Simulation summary

[r2SCAN] L10 CoPt [P4/mmm], Ag substituting for Co, 1 in 16: substitution energy = 0.86 eV
[vdW-DF2] orthorhombic Zn₃Ba₄Ge [Pmm2, orthorhombic], substitutional tin on the germanium site, 1/4 substitution: density of states within about 0.4 eV of the Fermi level = 0.940 states/eV per atom